Simulation summary

compound; space group; case; functional; remark; result
InPt2Ca2; C2/c; r2SCAN structure, axes b < c < a; r²SCAN; -; ρ0λ from the directionally averaged conductivity in the constant-mean-free-path approximation 32.2 ×10⁻¹⁶ Ω m²
HBr adsorbed on the bare a-InGaZnO4 surface (a = amorphous); -; coverage 0.86 per nm², reacted: split into Br (on Zn) and H (on O), 1 Br-H bond opened; RPBE-D3//r2SCAN+rVV10; "not checked against measurements; one small patch, and a learned potential made the glass"; reaction energy for chemisorption from the gas, with reaction at the surface (negative = exothermic) -2.40 eV
the gas-phase ligand exchange CuCl + AlH(CH3)2 → CuH + Al(CH3)2Cl; -; -; ωB97M-V//ωB97X-D3(BJ); not checked against measurements; TS enthalpy at 298 K relative to separated reactants (singlet pathway, step 1 of 2) -128.2 kJ mol⁻¹
Ni2Si (dinickel silicide); Pnma; (1 0 0) surface, outer planes as cut: Ni/Ni/Ni/Ni at depths of 0.0/0.6/1.1/1.7 Å, axes: 5.0 × 3.7 × 7.0 Å; r2SCAN+rVV10//rev-vdW-DF2; not checked against measurements; surface energy per unit area (at mid-range chemical potentials) 3.27 J/m2
dissociation of adsorbed SiClOC(CH3)(CHC(CH3)(O)) into adsorbed SiOC(CH3)(CHC(CH3)(O)) and an adsorbed Cl atom on the Ni/Si-terminated (111) surface of NiSi; -; -; rev-vdW-DF2; this method missed its lab check; activation energy (Ea) relative to the adsorbed reactant state 0.69 eV
fragmentation of adsorbed CH3CH(CH3)NCHCNC(CH2)CH3 into CH3CH(CH3)NCHC and CH3C(CH2)N adspecies on Si-terminated NiSi2(111); -; -; r2SCAN+rVV10//rev-vdW-DF2; the same calculation in rev-vdW-DF2 missed its lab check; activation energy (Ea) relative to the adsorbed reactant state 1.08 eV
bare CoSi2(111) slab whose topmost trilayer is Si–Co–Si; -; "C atom (bonded to H and 2 C; one of 2 alike) of intact adsorbed pyrrole, coverage 0.91 per nm²"; PBEsol ΔSCF on r2SCAN+rVV10 geometries; not checked against measurements; core-level C 1s binding-energy shift (relative to C bonded to H and 2 C in gaseous pyrrole, after adding the adsorbate-free surface's work function) -0.28 eV
L12 Al3Sc(111) / MnP-type NiSi(010) junction; -; listed from the bottom up, strained by up to 1.9%, each crystal's close-packed rows turned from the last one's by 14°; RPBE; "the same calculation in r2SCAN missed its lab check; an idealized interface"; W_adh for Al3Sc (bottom)/NiSi (top) 2.19 J/m2
one H2S molecule on free-standing nanoporous graphene (one C6 ring removed, 6 edge atoms each passivated by one H); -; -; r2SCAN+rVV10; -; zero-point energy correction at the permeation transition state relative to the free gas 0.112 eV
polar o-ZrO2 with 3.12% of the cations replaced by Zn and 1.56% of the O sites left vacant as compensation; -; (001) film at 0% biaxial strain, one quasi-random Zr31ZnO63 cell, single domain, axis 1 the long one and 3 along the polarization as counted from fluorite; DFT-LDA; not checked against measurements; piezoelectric modulus d33,f of a laterally clamped film along the surface normal -4.53 pm/V
bare Rh(111); -; C atom (bonded to H, 2 C and Ru, and to Rh of the surface) of intact adsorbed Ru(EtCp)2, coverage 1.01 per nm²; r2SCAN+rVV10; partly dissociated, with a bond stretched by over 18%; "C–H bond length 1.12 Å; bonded C–C distance 1.44 Å; C–Ru bond length 2.30 Å; C–Rh bond length to the surface 2.33 Å; z coordinate relative to the highest non-hydrogen atom of the slab without adsorbate 2.4 Å"
Ge(100)-(2×1) with H-Ge-Ge-H surface dimers; -; reaction Ge-H* + MoO2Cl2 → Ge-Cl* + MoHO2Cl (ligand's swap with surface hydrogen), 1.28 nm² cell; HSE06-D3(BJ)//r2SCAN+rVV10 with a CCSD(T) cluster correction; not checked against measurements; "energy barrier measured from the adsorbed state 0.96 eV; reverse activation energy from the adsorbed products 0.40 eV"